Calculated properties

Ru (P6_3/mmc), impurity-diffusion jump of one nickel atom into a neighboring ruthenium vacancy, 2.64 Å jump with fractional vector 0.33, 0.67, 0.5 | RPBE + a wind-force scattering model (remark: the same calculation in r2SCAN missed its lab check; not relaxed in its magnetic state; the calculated sign isn't robust; its sign is often wrong in transition metals) | electron-wind coefficient K = Z*_wind ρ for current along the jump (negative for a push along the electron flow): 6 micro-ohm cm